compound, symmetry, system, functional, remark, result, measured
GaBiSeO₆, P312, -, DFT (PBEsol), doubtful: two programs disagree under PBEsol, theoretical E_gap 1.54 eV, -
MgCoAl4O8, F-43m, -, DFT (PBEsol), -, directionally averaged hole effective mass (harmonic mean) 4.019 m_e; polycrystalline shear modulus in the Voigt-Reuss-Hill approximation 95.28 GPa; E_Hill 246.2 GPa; stiffness matrix element C11 274.7 GPa; stiffness matrix element C12 158.7 GPa; stiffness matrix element C44 132.8 GPa, -
Sc5PTe4, Immm, -, r2SCAN+D3(BJ), -, V/N 23.6 Å³/atom, -
Na3CaYS4, P-43m, -, PBE0@PBE, -, "theoretical direct gap Eg,dir 5.011 eV", -
H₃PO₄, Cm, at a pressure of 1 GPa, HSE06+D3, -, a-axis length 5.718 Å; length of lattice vector b 6.348 Å; unit-cell parameter c 4.486 Å; density 2.277 g/cm3; average nearest-neighbour interatomic distance 1.105 Å; shortest H–X distance (X in the first shell) 0.972 Å, "H3PO4 (phase not stated) at ambient pressure: density 2.064 g/cm³ (78 K, gas volumetry)"
GaBiV2O8, P-1, -, DFT-LDA, doubtful: it includes the strain energy of another functional's geometry, ΔHf -2.31 eV/atom, -
hexagonal CaH₂, -, relaxed from Cmcm, r2SCAN+D3(BJ), -, ΔHf -0.65 eV/atom, "CaH2 (Pnma): formation enthalpy -44.5 kcal/mol, or -0.643 eV/atom (298 K)"
Ni₃Ir₅, Cmmm, -, DFT-LDA, -, N(E) within ~0.2 eV of EF 1.648 states/eV per atom, -
NiPt₂Fe₃, C2/m, at a pressure of 6 GPa, HSE12s, -, N(E) within ~0.2 eV of EF 0.354 states/eV per atom; spin polarisation of the electronic states near the Fermi level -39.66 %; max. atomic spin moment ms 3.522 μ_B, -
Ga₂Mn₃Si, Cmmm, -, r2SCAN meta-GGA, -, N(E) within ~0.2 eV of EF 0.419 states/eV per atom; spin polarisation of the electronic states near the Fermi level -17.94 %; polycrystalline shear modulus in the Voigt-Reuss-Hill approximation 76.74 GPa; E_Hill 191.8 GPa; max. atomic spin moment ms 2.799 μ_B; νH 0.249, -
ScSb₃Se₄Te₂, -, "2D slab, uniaxial strain of +2% in the sheet plane, transverse to the shortest primitive vector", HSE06 hybrid DFT, doubtful, ionisation energy 6.01 eV, -
CuTiHf, P4/nmm, +0.75% isotropic strain within the (110) plane, r2SCAN meta-GGA, -, a-axis length 3.066 Å; unit-cell parameter c 10.81 Å; density 9.473 g/cm3; average nearest-neighbour interatomic distance 2.721 Å; shortest Hf–X distance (X in the first shell) 2.856 Å; d_max from Hf to its first coordination shell 3.429 Å, -
PbPd₂, P6₃/mmc, +2% isotropic strain within the (0001) plane, vdW-DF-cx, "doubtful: the average over energy may be far from the value at the Fermi level itself, and can even change the other way", N(E) within ~0.2 eV of EF 0.541 states/eV per atom, -
C10H10Cl2CdN6O2, P-1, +1.2% biaxial strain in the (001) plane, r2SCANh, -, theoretical E_gap 3.70 eV, -
C, C2/m, -, r2SCAN meta-GGA, -, shortest C–X distance (X in the first shell) 1.519 Å; d_max from C to its first coordination shell 1.586 Å, -
LaSbO₄, I4₁/a, -, SOGGA11-X, -, theoretical E_gap 6.82 eV, -